Computed values

Q: What does r²SCAN ΔSCF give for a F–C defect pair (F$_\text{C}$–C$_\text{Si}$) in 4H-silicon carbide (space group P6$_{3}$mc) (4H polytype, charge -3, on the Si site with 4 C at 1.89 to 1.90 Å, atom: C with 3 Si at 1.76 to 1.77 Å, 2.4 Å from the defect) (remark: such values missed their lab check)?
A: The C 1s core-level shift relative to the same site in the perfect crystal is -3.28 eV, the C 1s core-level binding energy shift relative to the average over C sites in the perfect crystal is -3.25 eV, the C 1s initial-state CLS vs. the equivalent site in defect-free bulk is -3.08 eV and the core-hole screening component of the carbon 1s XPS chemical shift vs. the same crystallographic site in the defect-free crystal is -0.20 eV.

Task: estimate the r²SCAN+rVV10//rev-vdW-DF2 result for (CH3)2NNH2* dissociation to CH3N(CH2)NH2* and H* on Rh(111) with 1.9 preadsorbed methylcyclopentadienyl groups per nm² (simulation cell of 1.57 nm² in the surface plane) (remark: the same calculation in rev-vdW-DF2 missed its lab check on clean surfaces' barriers; the slab's lower magnetic state isn't used; the clean surface's cell may differ in width).
Answer: E$_{TS}$(covered) − E$_{TS}$(clean), both relative to the gas phase 0.54 eV

Task: estimate the rev-vdW-DF2 result for an ordered monolayer of the carboxylic acid C7H5F9O2 (R-COOH → RCOO* + H*, R = 1H,1H,2H,2H-perfluorohexyl, H* on a surface anion) on unmodified ZrO$_{2}$($\bar{1}$11) in the monoclinic phase (remark: this kind of calculation missed its lab check).
Answer: molecular surface concentration (2.25 or 3.38, whichever has the lower energy per molecule) 2.25 molecules/nm²

Task: estimate the HSE06-D3(BJ)//r²SCAN+rVV10 result for the reaction O-H* + MoCl5 → O-MoCl4* + HCl (first ligand exchange) on hydroxylated HfO$_{2}$ (monoclinic) ($\bar{1}$11), 2.3 terminal + 2.3 bridging OH/nm^2 (1.31 nm² cell) (remark: not checked against measurements).
Answer: ΔE$_{rxn}$ from the separated reactants to the separated products -2.54 eV, E(adsorbed products) − E(separated reactants), before desorption -3.17 eV and desorption energy of the volatile product 0.63 eV

Q: What does HISS give for a vacancy of N next to interstitial H in β-Si3N4 (space group P63/m) (on the N site with 3 Si neighbours at a mean 1.73 Å, net spin 1 μB at charge +1 and 0 μB at charge 0, in a metastable form at charge +1) (remark: one charge is never the lowest (negative U); such values missed their lab check)?
A: The PL FWHM (0 K, electron capture, initial charge +1) is 0.69 eV.

Q: What does r²SCAN+rVV10 give for the reaction Si-O + HF → Si-F + H-O of one molecule with one Si-O bond in a-Na$_{2}$Si$_{2}$O$_{5}$ (at one 1.57 Å bond picked for a low transition state, with the attacked Si bonded to 4 O, and the leaving O to 1 Si and 3 Na at angles of 94°, 99° and 127° to the bond) (remark: not checked against measurements; a learned potential made the glass; other bonds change too; the search is unsure in glasses with a metal)?
A: The pre-reaction complex (PRC) formation energy from the free gas molecule and the empty glass host is -0.85 eV.

Task: estimate the LAK on r²SCAN geometries result for an O atom (bonded to 2 Ga and 2 Zn; 3.68 Å from the defect) at an O vacancy holding one H (charge +1; as H on metal; the missing O was bonded to 2 Ga and 1 Zn; nearest metals Zn at 1.9 Å, Ga at 2.0 Å, Ga at 2.5 Å, Ga at 3.1 Å and Ga at 3.2 Å) in a-Ga-Zn-O (cation ratio Ga:Zn = 2:1) (remark: such values missed their lab check; a learned potential made the glass).
Answer: ¹⁷O quadrupolar coupling constant C_Q 1.56 MHz

Q: What does LC-ωPBE-D3(BJ)/SMD//B3LYP-D4 give for the aqueous oxidation of the Ge-Ge bond of Ge(OGeH3)2(GeH3)-GeH3 (a cluster model of germanium under its native oxide) by peracetic acid (3 further explicit waters, etchant at 1 mol/L, multistep oxidation) (remark: this method missed its lab check)?
A: The ΔG(separated reactants → reactant complex) at 25 °C is 11.4 kJ/mol, the Gibbs activation energy ΔG‡ of TS1 measured from the separate reactants (4 H transfers with formation of the Ge-O bond, 25 °C) is 70.4 kJ/mol, the free energy of the adduct intermediate relative to the isolated reactants at 25 °C is 32.2 kJ/mol, the Gibbs energy of the second transition state relative to the separated reactants, 2 Ge-O bonds form, Ge-Ge breaks and O-O breaks, 25 °C is 121.9 kJ/mol and the Gibbs free energy of the product complex relative to the separated reactants at 25 °C is -372.6 kJ/mol.

Task: estimate the HSE06 result for an N vacancy near the interface of SiO$_{2}$ on the polar faces of Al$_{0.25}$Ga$_{0.75}$N (5.9 Å into the Al0.25Ga0.75N from interface 2, the N face, (000-1), of Al0.25Ga0.75N against SiO2, total charge +1, reaction: the N vacancy + H2 → 2 H on its cations) (remark: one path at one site in one model; the H2 is bound to the site; the start is hardly a minimum; not checked against measurements).
Answer: E$_{TS}$ − E$_{IS}$ 0.02 eV and energy change of the reaction (products minus reactants) -2.15 eV

Task: estimate the HSE06 ΔSCF result for a Hf atom (bonded to 6 O at 2.03 to 2.15 Å; 2.3 Å from the defect's centre; 6.2 Å into the monoclinic HfO2 from the other interface) at an O vacancy (charge +2; 5.9 Å into the monoclinic HfO2 from the interface) in a stack of m-HfO$_{2}$(001) on a-SiO$_{2}$ (remark: atoms' shifts narrowly missed their lab check; one small model of the interface; the frozen core made Hf's shifts 21% too large in test molecules).
Answer: ΔE$_{B}$(Hf 4f) relative to the average inside defect-free monoclinic HfO$_{2}$ 0.51 eV

Q: What does r2SCAN give for a Zn atom (bonded to 4 O; 3.39 Å from the defect) at an O vacancy holding one H (charge -1; as H on metal; the missing O was bonded to 4 In; nearest metals In at 1.7 Å, In at 2.4 Å, In at 2.5 Å, In at 2.5 Å and Zn at 2.8 Å) in a-In-Zn-O (cation ratio In:Zn = 2:1) (remark: such values missed their lab check; a learned potential made the glass; it may ionize in a larger cell; metals trap two of the electrons, and in HSE06 such forms are almost never as stable as charge +1; includes a lasting rearrangement of the glass; the sign means little, as η is near 1)?
A: The zinc-67 quadrupolar coupling C_Q is 10.3 MHz and the electric-field-gradient (EFG) asymmetry η is 0.94.

Task: estimate the r²SCAN+rVV10 result for the reaction O-H* + O-GeCl3* → (O)2GeCl2* + HCl (later ligand exchange; following O-H* + GeCl4 → O-GeCl3* + HCl; the grafted Ge is bonded to one O of the surface) on amorphous SiO$_{2}$ with an areal OH density of 4.1 groups/nm² (1.45 nm² cell) (remark: one patch of a glass that a learned potential made).
Answer: q$_{B}$(reacting H, TS) 0.56 e, q$_{B}$(reacting O, TS) -1.41 e, q$_{B}$(reacting Ge, TS) 2.23 e and q$_{B}$(reacting Cl, TS) -0.58 e